* CoMoI6 in P1: r2SCAN+U+rVV10 magnetic moment 0.62 μB per atom
* HgAl(CO3)2 in R-3: r2SCAN (remark: the magnetic order is undecided) magnetic moment 0.00 μB per atom
* ordered Hf0.5Ti0.5O2 in I41/a: r2SCAN magnetic moment 0.00 μB per atom
* MnPd2Zn in I4/mmm: r2SCAN magnetic moment 0.00 μB per atom
* ScIBr in P21/m: r2SCAN+rVV10 magnetic moment 0.00 μB per atom
* lithium hexafluoromanganate(IV) in P6222: r2SCAN (remark: the magnetic order is undecided) magnetic moment 0.33 μB per atom
* NaB3C in Pnma: r2SCAN magnetic moment 0.00 μB per atom
* KZnHfF7 in Cmcm: PBE magnetic moment 0.00 μB per atom
* Cs2PtKr in Fm-3m: r2SCAN+rVV10 magnetic moment 0.00 μB per atom
* Co7Ni in Im-3m: r2SCAN magnetic moment 1.78 μB per atom
* SrTb2Mg2 in I4/mmm: PBE (remark: 4f moments left out) magnetic moment 0.00 μB per atom
* LiThZn2Si2 in P-3m1: PBE magnetic moment 0.00 μB per atom
* BiThTiTaO8 in I-4: r2SCAN magnetic moment 0.00 μB per atom
* Cs2CoPdF6 in P4/mmm: r2SCAN+U magnetic moment 0.00 μB per atom
* Ag2GaBS4 in I-4: r2SCAN magnetic moment 0.00 μB per atom
* SrVF6 in R-3: r2SCAN+rVV10 (remark: the magnetic order is undecided) magnetic moment 0.12 μB per atom
* BaInAl in P-6m2: r2SCAN magnetic moment 0.00 μB per atom
* Mg3Mn2Cr2Se7 in Immm: r2SCAN+rVV10 magnetic moment 0.00 μB per atom
* LuHfTaO6 in C2/c: HSE06 magnetic moment 0.00 μB per atom
* Ca2Co2GeC in Immm: r2SCAN magnetic moment 0.00 μB per atom
* Ce3U2O10 in R-3m: r2SCAN+U (remark: the magnetic order is undecided) magnetic moment 0.27 μB per atom
* TmPtTl in P-62m: PBE (remark: 4f moments left out) magnetic moment 0.00 μB per atom
* YInZrO5 in Cc: r2SCAN magnetic moment 0.00 μB per atom
* Cs3Ru2Cl9 in R3m: r2SCAN+rVV10 magnetic moment 0.00 μB per atom